First-principles data

H-passivated Si(001)-(2×1) with +3.0% biaxial in-plane strain, reaction Ge2H6(g) + H* → GeH3* + GeH4(g) (exchange with a surface group; the molecule's Ge atom gives one of its own H atoms to the leaving group, and takes the surface's) at a surface Si atom, slab model with a 2.51 nm² lateral cell | HSE06-D3(BJ)//r2SCAN+rVV10 (remark: not checked against measurements) | binding energy before reaction (negative if bound): -0.57 eV | E_rxn (separated products vs. separated reactants): -0.25 eV | reaction energy from separated reactants to adsorbed products, before desorption: -0.49 eV | energy of desorption of the gaseous product: 0.24 eV